Calculations on Y$_{6}$ZnIn$_{5}$ intermetallic in Cmmm, No. 65 with r2SCAN yield a DOS at E$_{F}$ of 0.47 per eV per atom.
Calculations on Zn$_{4}$RbAsP$_{2}$ in P4/mmm, No. 123 with r2SCAN yield an avg. Bader charge (Rb) of 0.81 e, an avg. Bader charge (Zn) of 0.62 e, an avg. Bader charge (As) of -1.09 e and an avg. Bader charge (P) of -1.10 e.
Calculations on UScTc$_{2}$ intermetallic in P4/mmm, No. 123 with r2SCAN yield a DOS at E$_{F}$ of 0.82 per eV per atom.
Calculations on Mg$_{2}$Co$_{5}$AlB$_{2}$ (magnesium cobalt aluminum boride) in P4/mbm, No. 127 with r2SCAN yield a cobalt 3d density of states at the Fermi energy per eV per cobalt atom of 0.59, an aluminum 3p density of states at the Fermi energy per eV per aluminum atom of 0.21 and a boron 2p density of states at the Fermi energy per eV per boron atom of 0.18.
Calculations on Rb$_{7}$K$_{5}$O$_{6}$ (rubidium potassium oxide) in Amm2, No. 38 with r²SCAN+rVV10 shifted to the HSE06 gap yield a refractive index n along [100] at λ = 589 nm of 1.88, a refractive index along the b axis at 589 nm of 2.12 and a RI at 589 nm (along c) of 1.94.
Calculations on KSnF$_{5}$ (potassium tin fluoride) in C2/c, No. 15 with r2SCAN yield an avg. Bader charge (K) of 0.92 e, an avg. Bader charge (Sn) of 2.85 e and an avg. Bader charge (F) of -0.75 e.
With r²SCAN+rVV10, we obtain for HfSiTe in P4/nmm a bare intraband plasma frequency ħω_p of 3.66 eV, a minimum unscreened plasma energy over polarizations of 1.27 eV, a lowest plasmon frequency of 18.52 eV, an opaque-surface solar absorptance α$_{sol}$ of 57 %, a light transmittance τ$_{v}$ of a 10 nm layer of 40 % and a spectral width of the indefinite-permittivity range of 0.40 eV.
Calculations on NiFeB$_{2}$O$_{6}$ in R$\bar{3}$, No. 148 with r²SCAN+U yield a single-crystal elastic constant C11 of 340 GPa, a single-crystal elastic constant C12 of 147 GPa, a single-crystal elastic constant C13 of 87.4 GPa, a single-crystal elastic constant C33 of 219 GPa, a single-crystal elastic constant C44 of 70.4 GPa and a single-crystal elastic constant C14 of 11.6 GPa.
Calculations on Pd$_{2}$Ag$_{3}$Au intermetallic in P$\bar{3}$m1, No. 164 with r2SCAN yield a R at λ = 450 nm of 56 %, a R at λ = 550 nm of 66 %, a R at λ = 633 nm of 68 % and a R at λ = 650 nm of 68 %.
With r2SCAN, we obtain for La$_{2}$TiRh$_{4}$As$_{3}$ (lanthanum titanium rhodium arsenide) in P$\bar{4}$m2, No. 115 a wavelength at the reflectance minimum of 450 nm and a reflectance at the dip minimum of 45 %.
Calculations on NaHgMnCl6 in C2/c with HSE06 yield a theoretical minimum direct energy gap of 2.06 eV and a theoretical band gap with SOC of 1.99 eV.
With r²SCAN+U, we obtain for Ca$_{2}$MnTa$_{2}$O$_{8}$ (calcium manganese tantalum oxide) in C2/c, No. 15 an energy offset ΔE to the next same-spin valence band of 0.00 eV.